At the GFN1-xTB (tight binding) level, WZrMo2S8 in P-6m2 (remark: doubtful: it relaxed to a cell whose proportions differ from the given one's by over 8%; without LO-TO splitting) shows an ω_max(Γ) of 416 1/cm.
At the rVV10 level, ordered Sr0.5Ca0.5I2 in P2/m (biaxially strained by +2% in the (100) plane, cell otherwise fixed) (remark: without LO-TO splitting) shows an ω_max(Γ) of 180 1/cm.